First-principles data

H(As) in cubic boron arsenide (space group F-43m) (neutral, H relaxed off the site, 1e20 defects/cm³) was studied in r²SCAN + T-matrix and Boltzmann transport (remark: this method missed its lab check), where its mode-averaged phonon-defect scattering rate at 1.5 THz with only the interatomic force constants (IFCs) perturbed equals 1.6 ns⁻¹, its mode-averaged phonon-defect scattering rate at 2 THz with only the interatomic force constants (IFCs) perturbed equals 36 ns⁻¹, its mode-averaged phonon-defect scattering rate at 3 THz with only the interatomic force constants (IFCs) perturbed equals 35 ns⁻¹, its mode-averaged phonon-defect scattering rate at 4 THz with only the interatomic force constants (IFCs) perturbed equals 110 ns⁻¹, its mode-averaged phonon-defect scattering rate at 6 THz with only the interatomic force constants (IFCs) perturbed equals 81 ns⁻¹ and its mode-averaged phonon-defect scattering rate at 8 THz with only the interatomic force constants (IFCs) perturbed equals 80 ns⁻¹.
Within r²SCAN + T-matrix and Boltzmann transport, Nb(Zn) in indium gallium zinc oxide (space group R3m) (ordered model, charge +3, no free-carrier scattering, 1e20 defects/cm³) (remark: this method missed its lab check on dopants that give free carriers; the defect's scattering is probably a little low; the real, disordered material conducts heat much less well) is found to have a mode-averaged phonon-defect scattering rate at 0.5 THz with only the interatomic force constants (IFCs) perturbed of 0.10 ns⁻¹, a mode-averaged phonon-defect scattering rate at 1 THz with only the interatomic force constants (IFCs) perturbed of 2.0 ns⁻¹, a mode-averaged phonon-defect scattering rate at 1.5 THz with only the interatomic force constants (IFCs) perturbed of 20 ns⁻¹, a mode-averaged phonon-defect scattering rate at 2 THz with only the interatomic force constants (IFCs) perturbed of 160 ns⁻¹, a mode-averaged phonon-defect scattering rate at 3 THz with only the interatomic force constants (IFCs) perturbed of 71 ns⁻¹ and a mode-averaged phonon-defect scattering rate at 4 THz with only the interatomic force constants (IFCs) perturbed of 90 ns⁻¹.
Mo(In) in zinc-blende indium phosphide (charge +1, 2 unpaired electrons, no free-carrier scattering, 1e20 defects/cm³) was studied in HSE06 (partly with r²SCAN force constants) + T-matrix and Boltzmann transport (remark: the same calculation in r2SCAN missed its lab check on dopants that give free carriers; the defect's scattering is probably a little low; leaves out scattering by the defect's spin or reorientation), where its mode-averaged phonon-defect scattering rate at 0.5 THz with only the interatomic force constants (IFCs) perturbed equals 0.0099 ns⁻¹, its mode-averaged phonon-defect scattering rate at 1 THz with only the interatomic force constants (IFCs) perturbed equals 0.32 ns⁻¹, its mode-averaged phonon-defect scattering rate at 1.5 THz with only the interatomic force constants (IFCs) perturbed equals 3.7 ns⁻¹, its mode-averaged phonon-defect scattering rate at 2 THz with only the interatomic force constants (IFCs) perturbed equals 20 ns⁻¹ and its mode-averaged phonon-defect scattering rate at 3 THz with only the interatomic force constants (IFCs) perturbed equals 23 ns⁻¹.
Within r²SCAN + T-matrix and Boltzmann transport, Be on C's site in C (space group Fd-3m) (charge -2, no free-carrier scattering, 1e20 defects/cm³) (remark: this method missed its lab check on dopants that give free carriers) is found to have a mode-averaged phonon-defect scattering rate at 4 THz with only the interatomic force constants (IFCs) perturbed of 0.053 ns⁻¹, a mode-averaged phonon-defect scattering rate at 6 THz with only the interatomic force constants (IFCs) perturbed of 0.28 ns⁻¹, a mode-averaged phonon-defect scattering rate at 8 THz with only the interatomic force constants (IFCs) perturbed of 0.95 ns⁻¹, a mode-averaged phonon-defect scattering rate at 12 THz with only the interatomic force constants (IFCs) perturbed of 6.7 ns⁻¹, a mode-averaged phonon-defect scattering rate at 16 THz with only the interatomic force constants (IFCs) perturbed of 63 ns⁻¹ and a mode-averaged phonon-defect scattering rate at 24 THz with only the interatomic force constants (IFCs) perturbed of 71 ns⁻¹.
Within PBEsol (partly with r²SCAN force constants) + T-matrix and Boltzmann transport, As(B) in boron nitride (space group F-43m) (neutral, 1e20 defects/cm³) (remark: the same calculation in r2SCAN missed its lab check; from a small supercell, whose images affect the defect strongly) is found to have a mode-averaged phonon-defect scattering rate at 3 THz with only the interatomic force constants (IFCs) perturbed of 0.38 ns⁻¹, a mode-averaged phonon-defect scattering rate at 4 THz with only the interatomic force constants (IFCs) perturbed of 1.3 ns⁻¹, a mode-averaged phonon-defect scattering rate at 6 THz with only the interatomic force constants (IFCs) perturbed of 8.5 ns⁻¹, a mode-averaged phonon-defect scattering rate at 8 THz with only the interatomic force constants (IFCs) perturbed of 44 ns⁻¹, a mode-averaged phonon-defect scattering rate at 12 THz with only the interatomic force constants (IFCs) perturbed of 210 ns⁻¹ and a mode-averaged phonon-defect scattering rate at 16 THz with only the interatomic force constants (IFCs) perturbed of 140 ns⁻¹.
Within PBEsol (partly with r²SCAN force constants) + T-matrix and Boltzmann transport, P(O) in alpha-alumina (space group R-3c) (neutral, 1 unpaired electron, 1e20 defects/cm³) (remark: the same calculation in r2SCAN missed its lab check; leaves out scattering by the defect's spin or reorientation) is found to have a mode-averaged phonon-defect scattering rate at 2 THz with only the interatomic force constants (IFCs) perturbed of 1.4 ns⁻¹, a mode-averaged phonon-defect scattering rate at 3 THz with only the interatomic force constants (IFCs) perturbed of 8.4 ns⁻¹, a mode-averaged phonon-defect scattering rate at 4 THz with only the interatomic force constants (IFCs) perturbed of 40 ns⁻¹, a mode-averaged phonon-defect scattering rate at 6 THz with only the interatomic force constants (IFCs) perturbed of 190 ns⁻¹, a mode-averaged phonon-defect scattering rate at 8 THz with only the interatomic force constants (IFCs) perturbed of 170 ns⁻¹ and a mode-averaged phonon-defect scattering rate at 12 THz with only the interatomic force constants (IFCs) perturbed of 190 ns⁻¹.
Fe(Ga) in α-gallium oxide (space group R-3c) (neutral, 5 unpaired electrons, 1e20 defects/cm³) was studied in PBEsol (partly with r²SCAN force constants) + T-matrix and Boltzmann transport (remark: the same calculation in r2SCAN missed its lab check; leaves out scattering by the defect's spin or reorientation), where its mode-averaged phonon-defect scattering rate at 1.5 THz with only the interatomic force constants (IFCs) perturbed equals 0.042 ns⁻¹, its mode-averaged phonon-defect scattering rate at 2 THz with only the interatomic force constants (IFCs) perturbed equals 0.15 ns⁻¹, its mode-averaged phonon-defect scattering rate at 3 THz with only the interatomic force constants (IFCs) perturbed equals 1.3 ns⁻¹, its mode-averaged phonon-defect scattering rate at 4 THz with only the interatomic force constants (IFCs) perturbed equals 6.9 ns⁻¹, its mode-averaged phonon-defect scattering rate at 6 THz with only the interatomic force constants (IFCs) perturbed equals 6.6 ns⁻¹ and its mode-averaged phonon-defect scattering rate at 8 THz with only the interatomic force constants (IFCs) perturbed equals 14 ns⁻¹.
Within HSE06 (partly with r²SCAN force constants) + T-matrix and Boltzmann transport, As(i) in w-aluminum nitride (charge -1, no free-carrier scattering, 1e20 defects/cm³) (remark: the same calculation in r2SCAN missed its lab check on dopants that give free carriers; the defect's scattering is probably a little low; rough, as a distortion around the defect is nearly unstable) is found to have a mode-averaged phonon-defect scattering rate at 2 THz with only the interatomic force constants (IFCs) perturbed of 22 ns⁻¹, a mode-averaged phonon-defect scattering rate at 3 THz with only the interatomic force constants (IFCs) perturbed of 310 ns⁻¹, a mode-averaged phonon-defect scattering rate at 4 THz with only the interatomic force constants (IFCs) perturbed of 77 ns⁻¹, a mode-averaged phonon-defect scattering rate at 6 THz with only the interatomic force constants (IFCs) perturbed of 210 ns⁻¹, a mode-averaged phonon-defect scattering rate at 8 THz with only the interatomic force constants (IFCs) perturbed of 190 ns⁻¹ and a mode-averaged phonon-defect scattering rate at 12 THz with only the interatomic force constants (IFCs) perturbed of 190 ns⁻¹.
Within PBEsol (partly with r²SCAN force constants) + T-matrix and Boltzmann transport, Ni on Zn's site in wurtzite ZnO (space group P63mc) (charge +1, 3 unpaired electrons, no free-carrier scattering, 1e20 defects/cm³) (remark: the same calculation in r2SCAN missed its lab check on dopants that give free carriers; the defect's scattering is probably a little low; leaves out scattering by the defect's spin or reorientation; the longest shear waves are probably too slow) is found to have a mode-averaged phonon-defect scattering rate at 0.5 THz with only the interatomic force constants (IFCs) perturbed of 0.0060 ns⁻¹ and a mode-averaged phonon-defect scattering rate at 1 THz with only the interatomic force constants (IFCs) perturbed of 0.076 ns⁻¹.
Ge(As) in zinc-blende aluminum arsenide (charge -1, no free-carrier scattering, 1e20 defects/cm³) was studied in HSE06 (partly with r²SCAN force constants) + T-matrix and Boltzmann transport (remark: the same calculation in r2SCAN missed its lab check on dopants that give free carriers; the defect's scattering is probably a little low; the change in the bonds probably reaches beyond the atoms calculated), where its mode-averaged phonon-defect scattering rate at 0.5 THz with only the interatomic force constants (IFCs) perturbed equals 0.0014 ns⁻¹, its mode-averaged phonon-defect scattering rate at 1 THz with only the interatomic force constants (IFCs) perturbed equals 0.025 ns⁻¹, its mode-averaged phonon-defect scattering rate at 1.5 THz with only the interatomic force constants (IFCs) perturbed equals 0.15 ns⁻¹, its mode-averaged phonon-defect scattering rate at 2 THz with only the interatomic force constants (IFCs) perturbed equals 0.79 ns⁻¹, its mode-averaged phonon-defect scattering rate at 3 THz with only the interatomic force constants (IFCs) perturbed equals 20 ns⁻¹ and its mode-averaged phonon-defect scattering rate at 4 THz with only the interatomic force constants (IFCs) perturbed equals 14 ns⁻¹.
Within r²SCAN + T-matrix and Boltzmann transport, N(O) in baddeleyite-type hafnium oxide (threefold O site, charge -1, no free-carrier scattering, 1e20 defects/cm³) (remark: this method missed its lab check on dopants that give free carriers; the defect's scattering is probably a little low; the host's anharmonic force constants fit less well than usual) is found to have a mode-averaged phonon-defect scattering rate at 1.5 THz with only the interatomic force constants (IFCs) perturbed of 0.21 ns⁻¹, a mode-averaged phonon-defect scattering rate at 2 THz with only the interatomic force constants (IFCs) perturbed of 0.84 ns⁻¹, a mode-averaged phonon-defect scattering rate at 3 THz with only the interatomic force constants (IFCs) perturbed of 10 ns⁻¹, a mode-averaged phonon-defect scattering rate at 4 THz with only the interatomic force constants (IFCs) perturbed of 15 ns⁻¹, a mode-averaged phonon-defect scattering rate at 6 THz with only the interatomic force constants (IFCs) perturbed of 14 ns⁻¹ and a mode-averaged phonon-defect scattering rate at 8 THz with only the interatomic force constants (IFCs) perturbed of 21 ns⁻¹.
Within PBEsol (partly with r²SCAN force constants) + T-matrix and Boltzmann transport, B(Be) in wurtzite beryllium oxide (charge -1, B relaxed off the site, no free-carrier scattering, 1e20 defects/cm³) (remark: the same calculation in r2SCAN missed its lab check on dopants that give free carriers; the defect's scattering is probably a little low) is found to have a mode-averaged phonon-defect scattering rate at 3 THz with only the interatomic force constants (IFCs) perturbed of 4.8 ns⁻¹, a mode-averaged phonon-defect scattering rate at 4 THz with only the interatomic force constants (IFCs) perturbed of 25 ns⁻¹, a mode-averaged phonon-defect scattering rate at 6 THz with only the interatomic force constants (IFCs) perturbed of 160 ns⁻¹, a mode-averaged phonon-defect scattering rate at 8 THz with only the interatomic force constants (IFCs) perturbed of 130 ns⁻¹, a mode-averaged phonon-defect scattering rate at 12 THz with only the interatomic force constants (IFCs) perturbed of 160 ns⁻¹ and a mode-averaged phonon-defect scattering rate at 16 THz with only the interatomic force constants (IFCs) perturbed of 160 ns⁻¹.
Within HSE06 (partly with r²SCAN force constants) + T-matrix and Boltzmann transport, Se(Ge) in germanium-I (charge +1, 1 unpaired electron, no free-carrier scattering, 1e20 defects/cm³) (remark: the same calculation in r2SCAN missed its lab check on dopants that give free carriers; leaves out scattering by the defect's spin or reorientation; from a small supercell, whose images affect the defect strongly) is found to have a mode-averaged phonon-defect scattering rate at 0.5 THz with only the interatomic force constants (IFCs) perturbed of 0.097 ns⁻¹, a mode-averaged phonon-defect scattering rate at 1 THz with only the interatomic force constants (IFCs) perturbed of 1.9 ns⁻¹, a mode-averaged phonon-defect scattering rate at 1.5 THz with only the interatomic force constants (IFCs) perturbed of 16 ns⁻¹, a mode-averaged phonon-defect scattering rate at 2 THz with only the interatomic force constants (IFCs) perturbed of 68 ns⁻¹, a mode-averaged phonon-defect scattering rate at 3 THz with only the interatomic force constants (IFCs) perturbed of 28 ns⁻¹ and a mode-averaged phonon-defect scattering rate at 4 THz with only the interatomic force constants (IFCs) perturbed of 21 ns⁻¹.
Ni on Si's site in zinc-blende GeSi (space group F-43m) (ordered model, neutral, 1e20 defects/cm³) was studied in r²SCAN + T-matrix and Boltzmann transport (remark: this method missed its lab check; rough, as its electronic state depends on the k-points; the real, disordered material conducts heat much less well), where its mode-averaged phonon-defect scattering rate at 0.5 THz with only the interatomic force constants (IFCs) perturbed equals 2.3 ns⁻¹, its mode-averaged phonon-defect scattering rate at 1 THz with only the interatomic force constants (IFCs) perturbed equals 600 ns⁻¹, its mode-averaged phonon-defect scattering rate at 1.5 THz with only the interatomic force constants (IFCs) perturbed equals 120 ns⁻¹, its mode-averaged phonon-defect scattering rate at 2 THz with only the interatomic force constants (IFCs) perturbed equals 100 ns⁻¹, its mode-averaged phonon-defect scattering rate at 3 THz with only the interatomic force constants (IFCs) perturbed equals 85 ns⁻¹ and its mode-averaged phonon-defect scattering rate at 4 THz with only the interatomic force constants (IFCs) perturbed equals 88 ns⁻¹.
Within PBEsol (partly with r²SCAN force constants) + T-matrix and Boltzmann transport, Si(As) in zinc-blende gallium arsenide (charge -1, no free-carrier scattering, 1e20 defects/cm³) (remark: the same calculation in r2SCAN missed its lab check on dopants that give free carriers; the defect's scattering is probably a little low) is found to have a mode-averaged phonon-defect scattering rate at 0.5 THz with only the interatomic force constants (IFCs) perturbed of 0.0016 ns⁻¹, a mode-averaged phonon-defect scattering rate at 1 THz with only the interatomic force constants (IFCs) perturbed of 0.041 ns⁻¹, a mode-averaged phonon-defect scattering rate at 1.5 THz with only the interatomic force constants (IFCs) perturbed of 0.78 ns⁻¹, a mode-averaged phonon-defect scattering rate at 2 THz with only the interatomic force constants (IFCs) perturbed of 9.3 ns⁻¹, a mode-averaged phonon-defect scattering rate at 3 THz with only the interatomic force constants (IFCs) perturbed of 8.0 ns⁻¹ and a mode-averaged phonon-defect scattering rate at 4 THz with only the interatomic force constants (IFCs) perturbed of 0.44 ns⁻¹.
Within r²SCAN + T-matrix and Boltzmann transport, V on Si's site in 4H-SiC (space group P63mc) (4H polytype, quasi-cubic (k) Si site, charge -1, 2 unpaired electrons, no free-carrier scattering, 1e20 defects/cm³) (remark: this method missed its lab check on dopants that give free carriers; the defect's scattering is probably a little low; leaves out scattering by the defect's spin or reorientation) is found to have a mode-averaged phonon-defect scattering rate at 2 THz with only the interatomic force constants (IFCs) perturbed of 0.14 ns⁻¹, a mode-averaged phonon-defect scattering rate at 3 THz with only the interatomic force constants (IFCs) perturbed of 0.74 ns⁻¹, a mode-averaged phonon-defect scattering rate at 4 THz with only the interatomic force constants (IFCs) perturbed of 2.8 ns⁻¹, a mode-averaged phonon-defect scattering rate at 6 THz with only the interatomic force constants (IFCs) perturbed of 62 ns⁻¹, a mode-averaged phonon-defect scattering rate at 8 THz with only the interatomic force constants (IFCs) perturbed of 120 ns⁻¹ and a mode-averaged phonon-defect scattering rate at 12 THz with only the interatomic force constants (IFCs) perturbed of 47 ns⁻¹.